Mo at the Σ7 symmetric tilt GB with (321) boundary plane and [-111] rotation axis in fcc Rh, 1 solute atom per 0.81 nm² by r2SCAN (remark: this method missed its lab check) -> segregation energy from a substitutional site in bulk Rh (negative if bound) (most stable site) -0.02 eV
copper at the coincidence-lattice interface of rhodium (111) with the (0001) face of β-phase Si3N4, one solute per 1.56 nm² of interface, lattice-matched at 25:3 surface cells with a 30° twist, mismatch strain of 2% and 2% taken up by Si3N4 by PBEsol (remark: not checked against measurements; an idealized interface, with no sites tried inside the Si3N4) -> segregation energy from a substitutional site in bulk Rh (negative if bound) (most stable site) -0.54 eV
interfacial Co in the Rh(111)/Ta-TaN(0001) coincidence interface (Ta-terminated TaN, WC structure type), one solute per 1.00 nm² of interface, lattice-matched at 16:13 surface cells with a 13.9° twist, mismatch strain of 1.5% and 1.5% taken up by TaN by PBEsol (remark: not checked against measurements; an idealized interface, with no sites tried inside the TaN) -> segregation energy from a substitutional site in bulk Rh (negative if bound) (most stable site) -0.07 eV
S at the coincidence-lattice interface between Rh(111) and Si-terminated 3C-SiC(111), one solute per 0.75 nm² of interface, lattice-matched at 4:3 surface cells with a 30° twist, mismatch strain of 0.7% and 0.7% taken up by SiC by RPBE (remark: not checked against measurements; an idealized interface, with no sites tried inside the SiC) -> segregation energy from a substitutional site in bulk Rh (negative if bound) (most stable site) -0.63 eV
chlorine at the coherent Rh(111)//Ru(0001) interphase boundary, solute coverage 1 atom per 0.75 nm², 1:1 coincidence cell, 0° rotation, Ru strained -0.6% and -0.6% by PBEsol (remark: not checked against measurements; an idealized interface, with no sites tried inside the Ru) -> segregation energy from a substitutional site in bulk Rh (negative if bound) (most stable site) -0.12 eV
Mn at the coincidence interface of Rh(111) with O-terminated α-quartz SiO2(0001), one solute atom per 0.81 nm², matched at 13:4 surface cells, rotated by 13.9°, SiO2 strained by -1.5% and -1.5% by r2SCAN (remark: not checked against measurements; an idealized interface, with no sites tried inside the SiO2) -> segregation energy from a substitutional site in bulk Rh (negative if bound) (most stable site) -1.06 eV
P at the coincidence interface of Rh(111) with N-terminated TiN(111), one solute atom per 1.00 nm², matched at 16:13 surface cells, rotated by 13.9°, TiN strained by -0.4% and -0.4% by RPBE (remark: not checked against measurements; an idealized interface, with no sites tried inside the TiN) -> segregation energy from a substitutional site in bulk Rh (negative if bound) (most stable site) -1.12 eV